DFT results

1. Re at the bcc W Σ5 (310)[001] symmetric tilt GB, area per solute atom of 0.79 nm²: DFT-r2SCAN (remark: not checked against measurements) FS segregation energy with the solute in its most stable site on either fracture surface, substitutional site in bulk W as zero (negative = bound) -0.30 eV